According to harmonic transition-state theory on RPBE//rev-vdW-DF2, the reaction SiH2N(CH3)2* → SiHN(CH3)2* + H* on Si-terminated HfSi(210) (axes b < c < a) has a log10 of the forward rate constant in s⁻¹ (200 °C) of 10.7, a log10 of the forward rate constant in s⁻¹ (300 °C) of 11.2, a log10 of the forward rate constant in s⁻¹ (400 °C) of 11.5 and a log10 of the backward rate constant in s⁻¹ (300 °C, per site at unit coverages) of 11.3.
At the harmonic transition-state theory on r2SCAN+rVV10//rev-vdW-DF2 level, the reaction Ir(EtCp)(cod)* → Ir(cyclo[CCH2CH2CHCHCH2CH2CH])(EtCp)* + H* on Ir(100) (cod: 1,5-cyclooctadiene) (remark: the same calculation in rev-vdW-DF2 missed its lab check on barriers) shows a log10 of the forward rate constant in s⁻¹ (200 °C) of 8.5, a log10 of the forward rate constant in s⁻¹ (300 °C) of 9.4, a log10 of the forward rate constant in s⁻¹ (400 °C) of 10.0 and a log10 of the reaction probability per collision from the gas (300 °C) of 0.0.
According to harmonic transition-state theory on r2SCAN+rVV10//rev-vdW-DF2, the reaction Ti(CH3CH(CH2)CH3)CpCl2* → TiCpCl2* + CH3CH(CH2)CH3* on Al-terminated Al3Ti(110) (remark: the same calculation in rev-vdW-DF2 missed its lab check on barriers; an adsorbate's ring lies on the surface, and has nearly left its metal; may include the slab's own magnetism; the saddle is mainly another motion than the bond's breaking) has a log10 of the forward rate constant in s⁻¹ (200 °C) of 6.6, a log10 of the forward rate constant in s⁻¹ (300 °C) of 7.8 and a log10 of the forward rate constant in s⁻¹ (400 °C) of 8.6.
According to harmonic transition-state theory on r2SCAN+rVV10//rev-vdW-DF2, the dissociation of adsorbed AlHCl into adsorbed AlH and Cl on the Al/Ru-terminated RuAl(110) surface (remark: the same calculation in rev-vdW-DF2 missed its lab check on barriers; the slab's lower magnetic state isn't used) has a log10 of the forward rate constant in s⁻¹ (200 °C) of 3.0, a log10 of the forward rate constant in s⁻¹ (300 °C) of 4.7, a log10 of the forward rate constant in s⁻¹ (400 °C) of 5.8 and a log10 of the backward rate constant in s⁻¹ (300 °C, per site at unit coverages) of 11.1.
According to harmonic transition-state theory on RPBE//rev-vdW-DF2, the reaction Cu(P(CH3)3)(Cp)* → Cu(Cp)* + P(CH3)3* on Al-terminated θ-CuAl2(001) precovered with 16.4 H per nm² (1.83 nm² cell) (remark: the surface itself rearranges; the layer rearranges into a higher form than its reference, and a lower one may exist; may include a further rebuilding of the surface; may be too fast, as any rise to the separated fragments isn't counted; the reactant is unbound in this method, so this means little) has a log10 of the forward rate constant in s⁻¹ (200 °C) of 8.4, a log10 of the forward rate constant in s⁻¹ (300 °C) of 9.2 and a log10 of the forward rate constant in s⁻¹ (400 °C) of 9.7.
At the harmonic transition-state theory on RPBE//rev-vdW-DF2 level, the reaction Al(N(CH3)2)I* → AlI* + N(CH3)2* on Al/Cu-terminated η2-CuAl(001) (axes b < c < a) (remark: a lower path, on which other bonds change too, may exist) shows a log10 of the forward rate constant in s⁻¹ (200 °C) of 2.9, a log10 of the forward rate constant in s⁻¹ (300 °C) of 4.8, a log10 of the forward rate constant in s⁻¹ (400 °C) of 6.1 and a log10 of the backward rate constant in s⁻¹ (300 °C, per site at unit coverages) of 8.7.
According to harmonic transition-state theory on rev-vdW-DF2, the reaction Co(iPr-amd)2* → Co(CH3CH(CH3)NC(CH2)NCH(CH3)CH3)(iPr-amd)* + H* on Si-terminated CoSi2(111) precovered with 6.1 Co per nm² (1.49 nm² cell, iPr-amd: N,N'-diisopropylacetamidinate) (remark: this method missed its lab check on clean surfaces' barriers; the program warned about an electronic state; may be too fast, as any rise to the separated fragments isn't counted) has a log10 of the forward rate constant in s⁻¹ (200 °C) of 3.7, a log10 of the forward rate constant in s⁻¹ (300 °C) of 5.1, a log10 of the forward rate constant in s⁻¹ (400 °C) of 6.1 and a log10 of the reaction probability per collision from the gas (300 °C) of 0.0.
According to harmonic transition-state theory on optB88-vdW//rev-vdW-DF2, Al(CH3)2* + RhCl(CO)2* → Al(CH3)2Cl* + Rh(CO)2* on Rh(100) (remark: the same calculation in rev-vdW-DF2 missed its lab check on barriers) has a log10 of the forward rate constant in s⁻¹ (200 °C, per site at unit coverages) of 8.0, a log10 of the forward rate constant in s⁻¹ (300 °C, per site at unit coverages) of 8.6, a log10 of the forward rate constant in s⁻¹ (400 °C, per site at unit coverages) of 9.1 and a log10 of the backward rate constant in s⁻¹ (300 °C, per site at unit coverages) of 6.8.